First-principles data

Crystal  Symmetry  Theory  Remark  Mean atomic volume [Å^3/atom]
Ba2GaSi  Amm2  DFT-PBEsol  doubtful: two programs disagree under PBEsol  31.8
Ta2Hf2CN3  P3m1  SG4  -  11.0
MoW2Ta2  I4mm  DFT-r2SCAN  -  16.5
CuSr2LiO4  P4/mmm  PET-OMat-S+D3(BJ) (machine-learned potential)  -  13.1